| Compound | Space group | Method | Average DOS within approximately ±0.2 eV of the Fermi level [states/eV per atom] |
|---|---|---|---|
| In4BSb5 | R3m | rMS-RPBEl | 0.083 |